Simulation summary

tetragonal AgGa5Mg4(110) slab in P4/mmm, d_slab = 4.2 Å
functional: DFT (PBEsol)
remark: doubtful
density of states within about 0.2 eV of the Fermi level: 0.387 states/eV per atom

monoclinic Mg3Rh2Zn4(001) slab in C2/m, d_slab = 7.7 Å
functional: r2SCAN+SOC
density of states within about 0.2 eV of the Fermi level: 0.394 states/eV per atom

ScCu4P2 in R-3m, (11-20) surface, 3.9 Å film
functional: DFT (PBEsol)
density of states within about 0.2 eV of the Fermi level: 0.477 states/eV per atom

tetragonal Nb2Ti(101) slab in I4/mmm, d_slab = 12.4 Å
functional: DFT (PBEsol)
density of states within about 0.2 eV of the Fermi level: 1.236 states/eV per atom

Ta2Co3Sn, (10-10) film, about 13 Å thick (on the ordered crystal's own axes), with Ir for the outermost Co
functional: vdW-DF3-opt2
density of states within about 0.2 eV of the Fermi level: 1.208 states/eV per atom

hexagonal Ir3Mn(11-20) slab in P-6m2, d_slab = 5.4 Å
functional: DFT (PBEsol)
remark: doubtful
density of states within about 0.2 eV of the Fermi level: 1.406 states/eV per atom
spin polarisation near the Fermi level: 1.81 %
largest spin moment on one atom: 3.298 μB

tetragonal La3Zn2 in I4/mmm
functional: DFT-LDA
density of states within about 0.2 eV of the Fermi level: 0.991 states/eV per atom

monoclinic ordered TiS0.5Te1.5 in Pm, isolated sheet, 2 monolayers
functional: rMS-RPBEl
density of states within about 0.2 eV of the Fermi level: 0.335 states/eV per atom

Ru2IrSi3 in P4/mmm, (101) surface, 11.2 Å film
functional: r2SCAN+SOC
density of states within about 0.2 eV of the Fermi level: 0.260 states/eV per atom

rhombohedral C3NTi2Zr2(11-20) slab in R-3m, d_slab = 4.7 Å
functional: r2SCAN meta-GGA
density of states within about 0.2 eV of the Fermi level: 0.352 states/eV per atom

tetragonal SeZr3(110) slab in I-4, d_slab = 7.8 Å
functional: DFT-LDA
density of states within about 0.2 eV of the Fermi level: 1.072 states/eV per atom

K2Pd2CoS4 in Fmmm, (110) surface, 7.9 Å film
functional: r2SCAN meta-GGA
remark: doubtful
density of states within about 0.2 eV of the Fermi level: 0.465 states/eV per atom

monoclinic CoFePt2(010) slab in Cm, d_slab = 4.0 Å
functional: HSE06 hybrid DFT
density of states within about 0.2 eV of the Fermi level: 0.331 states/eV per atom
spin polarisation near the Fermi level: -29.69 %
largest spin moment on one atom: 3.554 μB

C14 TiZn2(10-10) slab in P63/mmc, d_slab = 13.0 Å
functional: r2SCAN meta-GGA
density of states within about 0.2 eV of the Fermi level: 0.450 states/eV per atom
spin polarisation near the Fermi level: 14.35 %
largest spin moment on one atom: 1.210 μB

orthorhombic CrRh5(010) slab in Cmmm, d_slab = 22.4 Å
functional: r2SCAN meta-GGA
density of states within about 0.2 eV of the Fermi level: 1.057 states/eV per atom
spin polarisation near the Fermi level: 25.60 %
largest spin moment on one atom: 2.698 μB

Ti2Ga in Cmcm, (001) surface, 4.5 Å film
functional: r2SCAN+SOC
density of states within about 0.2 eV of the Fermi level: 1.602 states/eV per atom

tetragonal BaPPd(100) slab in I41md, d_slab = 6.6 Å
functional: DFT (PBEsol)
density of states within about 0.2 eV of the Fermi level: 0.867 states/eV per atom

tetragonal MgPd8(100) slab in I4/mmm, d_slab = 12.4 Å
functional: r2SCAN meta-GGA
density of states within about 0.2 eV of the Fermi level: 1.302 states/eV per atom

PdGa3, (100) film, about 8 Å thick
functional: DFT (PBEsol)
remark: doubtful
density of states within about 0.2 eV of the Fermi level: 0.355 states/eV per atom

monoclinic Ag2Au5Pd2 in C2/m
functional: HISS
density of states within about 0.2 eV of the Fermi level: 0.242 states/eV per atom

hexagonal In5NiY3(10-10) slab in P-62m, d_slab = 12.8 Å
functional: HSE06 hybrid DFT
density of states within about 0.2 eV of the Fermi level: 0.389 states/eV per atom

monoclinic P6Sc5Y(010) slab in C2/m, d_slab = 11.3 Å
functional: DFT (PBEsol)
density of states within about 0.2 eV of the Fermi level: 0.276 states/eV per atom

tetragonal FeRh3Sc4(100) slab in I4/mmm, d_slab = 6.7 Å
functional: HSE06 hybrid DFT
density of states within about 0.2 eV of the Fermi level: 0.443 states/eV per atom
spin polarisation near the Fermi level: -25.68 %
largest spin moment on one atom: 2.740 μB

tetragonal MoPt4Rh4 in I4/mmm
functional: r2SCAN+D3(BJ)
density of states within about 0.2 eV of the Fermi level: 0.943 states/eV per atom

tetragonal Al4CuNiRu2(100) slab in I4mm, d_slab = 4.0 Å
functional: r2SCAN+rVV10
density of states within about 0.2 eV of the Fermi level: 0.604 states/eV per atom

tetragonal PdRhTi4(110) slab in P4/mmm, d_slab = 8.6 Å
functional: HSE06 hybrid DFT
density of states within about 0.2 eV of the Fermi level: 0.512 states/eV per atom

Heusler MgPd2Sb(110) slab, d_slab = 6.8 Å
functional: WC
density of states within about 0.2 eV of the Fermi level: 0.554 states/eV per atom

cubic GaPu3(111) slab in Pm-3m, d_slab = 5.1 Å
functional: r2SCAN meta-GGA
remark: not the ground state
density of states within about 0.2 eV of the Fermi level: 1.690 states/eV per atom
spin polarisation near the Fermi level: 60.41 %
largest spin moment on one atom: 5.648 μB

tetragonal AlTa5W4 in P4/mmm
functional: HSE12s
density of states within about 0.2 eV of the Fermi level: 0.457 states/eV per atom

Y3Fe4Ga4 in I-43m, (001) surface, 10.9 Å film
functional: HSE12
density of states within about 0.2 eV of the Fermi level: 0.353 states/eV per atom
spin polarisation near the Fermi level: 45.48 %
largest spin moment on one atom: 3.026 μB

In3Ir2, film with its surfaces parallel to the (0001) planes, ca. 11 Å thick, outermost indium exchanged for zinc
functional: optB88-vdW
density of states within about 0.2 eV of the Fermi level: 0.452 states/eV per atom

tetragonal Co4Ni(110) slab in I4/m, d_slab = 11.6 Å
functional: vdW-DF-C09
density of states within about 0.2 eV of the Fermi level: 1.093 states/eV per atom
spin polarisation near the Fermi level: -71.11 %
largest spin moment on one atom: 1.936 μB